freestanding (001)-oriented HfO2 thin film 6 cation layers thick, cut from the ferroelectric orthorhombic Pca2_1 phase, polar c axis, 1×2 supercell, 3 OH⁻ adsorbed on the positive surface and as many H⁺ on the negative surface per 52 Å² cell by r²SCAN on r²SCAN+rVV10 geometries (remark: not checked against measurements; sensitive to the arrangement of H) → vacuum level of the positively polarized surface relative to the negatively polarized surface 0.72 eV
a free-standing (101) film of 8 cation layers cut from polar orthorhombic (Pca21) ZrO2, polar axis c, with 2 H2O taken up on each face per 37 Å² cell by r²SCAN on r²SCAN+rVV10 geometries (remark: not checked against measurements; it may have no barrier to the lower form; sensitive to the arrangement of H; only metastable) → vacuum level of the positively polarized surface relative to the negatively polarized surface -1.95 eV